Simulation summary

We ran r²SCAN on tetragonal ordered BeSe₀.₅Te₀.₅ (I4̄2d, no. 122) (+2.25% biaxial strain in the (100) plane, other dimensions held) and found that its mean distance to the nearest neighbour is 2.337 Å, its shortest distance from Te to its first shell of neighbours is 2.465 Å and its longest distance from Te to its first shell of neighbours is 2.469 Å.
We ran PET-OMAD-S (machine-learned potential) on trigonal Sn₃Pb₃S₂Se₄ (P3̄m1, no. 164) (+2.25% uniaxial strain along [1-100]) (remark: without LO-TO splitting) and found that its highest zone-center phonon is 208 cm-1.